crystal; symmetry; theory; electronic dielectric constant; lowest optical phonon frequency [cm^-1]; maximum zone-center phonon frequency with LO-TO splitting [cm^-1]; greatest of the three principal refractive indices; max. principal BEC of Zr [e]
Zr₂VO₉P; Aem2, orthorhombic; r2SCAN; 3.73; 40; 1279; 2.01; 7.24